Computed values

According to BLYP, MgS2 in Pa-3 has an enthalpy of formation of -0.99 eV atom⁻¹.
At the r²SCAN+D3(BJ) level, YInGaAlSb₄ in Pm, No. 6 shows an enthalpy of formation of -0.29 eV atom⁻¹.